Calculated properties

Formula; Case; Functional; Remark; Result
α-quartz SiO2(0001) with 9.7 geminal silanols per nm²; "F atom (in CF2; bonded to C; one of 2 alike) of reacted CF2 (turned into CHF2O (with OH from the slab, on Si)), coverage 0.70 per nm²"; r2SCAN+rVV10; other products may be lower; "bond length F-C 1.39 Å; height above the adsorbate-free surface's top heavy atom 1.3 Å"
bare, unpassivated NiSi(010) (space group No. 62, Pnma setting, b shortest); "F atom (bonded to C; one of 3 alike) of intact adsorbed CF3COOH, 0.89 nm⁻² coverage"; r2SCAN+rVV10; "the thin slab distorts; the surface is metastable, as it has a lower form; at best metastable, as a reacted form is lower"; "bond length F-C 1.34 Å; height above the adsorbate-free surface's top heavy atom 3.1 Å"
bare C54-phase TiSi2(001); F atom (bonded to C, and to Ti of the surface) of intact adsorbed hexafluoroacetylacetone (enol), 0.64 nm⁻² coverage; r2SCAN+rVV10; "the thin slab distorts; the surface is metastable, as it has a lower form"; "bond length F-C 1.41 Å; bond length F-Ti (to the surface) 2.26 Å; height above the adsorbate-free surface's top heavy atom 2.1 Å"
bare TiN (100) substrate; "F atom (in C4F6; bonded to C, and to Ti of the surface; one of 2 alike) of reacted octafluorocyclobutane (split into C4F6 (on Ti) and 2 × F (on Ti)), 0.86 nm⁻² coverage"; r2SCAN+rVV10; other products may be lower; "bond length F-C 1.38 Å; bond length F-Ti (to the surface) 2.40 Å; height above the adsorbate-free surface's top heavy atom 2.3 Å"